According to hybrid DFT (HSE06), a (21-34)-oriented HfNb3O6 surface [R-3, #148] (outermost layer Hf0.5Nb0.5O2 (out of HfNb3O6), subsurface Hf0.5Nb2.5O4 (out of HfNb3O6) and HfNb3O6, from the bulk band edges) has an electron affinity of 1.92 eV. According to DFT (r2SCAN), the (010) surface of NaNb6O15F [Amm2] (ending in Nb2O3 over O, from the bulk band edges) has an electron affinity of 5.92 eV. At the hybrid DFT (HSE06) level, the (110) surface of Ca2Sn3O8 [C2/m] (ending in O over O and Ca, from the bulk band edges) shows an electron affinity of 3.33 eV. At the DFT (r2SCAN) level, a (110)-oriented AgMg2InS4 surface [I-42m, #121] (outermost layer AgInS2, subsurface Mg2S2, from the bulk band edges) shows an electron affinity of 4.21 eV. According to hybrid DFT (HSE06), a (010)-oriented double perovskite Ca2CrSbO6 surface (outermost layer 2 O, subsurface Ca, from the bulk band edges) has an electron affinity of 3.30 eV. According to DFT (r2SCAN), a (100)-oriented ordered In0.75Ga0.25P surface [P-43m, #215] (outermost layer half a layer of In, subsurface 2 P, from the bulk band edges) has an electron affinity of 3.63 eV. At the r²SCAN+rVV10 level, a (001)-oriented ordered Ba3As1.5P0.5 surface [P21/c, #14] (outermost layer half a layer of Ba2As2, subsurface 2 Ba, from the bulk band edges) shows an electron affinity of 1.74 eV. At the hybrid DFT (HSE06) level, a (100)-oriented Lu2Si2O7 surface [P43212, #96] (outermost layer O (out of LuSiO2), subsurface half a layer of O, half a layer of O and LuSiO, from the bulk band edges) shows an electron affinity of 2.31 eV.